Calculated properties

monoclinic HfO2(010) sandwiched between TiN(001) electrodes with an excess of 3.7 O atoms/nm², Hf atom (bonded to 5 O at 1.90 to 2.31 Å; 2.3 Å from the defect's centre; 3.0 Å into the monoclinic HfO2(010) from the electrode's outer plane) at an O vacancy (2.0 Å into the monoclinic HfO2(010) from the electrode's outer plane) in a stack / r²SCAN ΔSCF (remark: atoms' shifts narrowly missed their lab check; one small model of the interface; a lower structure may be missing; a final state screened by an electron from the metal, up to 1 eV under the poorly screened one; the oxide's binding energies are probably too high) / Hf 4f XPS binding energy difference (solid vs. Fermi level minus gas-phase HfF4 vs. vacuum level) -8.58 eV
orthorhombic Hf0.5Zr0.5O2 between TiN(111) electrodes with 5.6 more O per nm², Hf atom (bonded to 5 O at 2.05 to 2.15 Å and 1 F at 2.17 Å; bonded to the added F; 3.0 Å into the orthorhombic Hf0.5Zr0.5O2 from the electrode's outer plane that the polarization points towards) at F on O's site (2.0 Å into the orthorhombic Hf0.5Zr0.5O2 from the electrode's outer plane that the polarization points towards) in a stack / r²SCAN ΔSCF (remark: atoms' shifts narrowly missed their lab check; one small model of the interface; the oxide has a head-to-head domain wall; a final state screened by an electron from the metal, up to 1 eV under the poorly screened one; the oxide's binding energies are probably too high) / Hf 4f XPS binding energy difference (solid vs. Fermi level minus gas-phase HfF4 vs. vacuum level) -8.81 eV